Simulation summary

We ran PET-OMat-S (machine-learned potential) on Ru2CoPd in P4/mmm, No. 123 and found that its C44 is 151.3 GPa, its Poisson's ratio from the Hill-averaged bulk and shear moduli is 0.292, its longitudinal acoustic velocity (polycrystalline average) is 5.723 km s⁻¹, its speed of sound (shear waves, polycrystal) is 3.104 km s⁻¹ and its θ_D^el is 434.6 K.

We ran rigid-ion Morse (force field) on SrBaZr2O6 in I-42m and found that its C44 is 77.80 GPa.